## amorphous mixed oxide of indium, gallium and zinc in the atomic proportions 3:1:2, O atom (bonded to 2 In and 2 Zn; to 3 In and 1 Zn without the defect; 2.55 Å from the defect) at interstitial H (charge -1; as H on metal; nearest metals In at 1.8 Å, In at 2.1 Å, Zn at 2.6 Å, Ga at 3.1 Å and In at 3.2 Å)
LAK on r2SCAN geometries results
remark: such values missed their lab check; a learned potential made the glass; usually not the lowest form at this charge
C_Q (e²qQ/h) of ¹⁷O: -3.27 MHz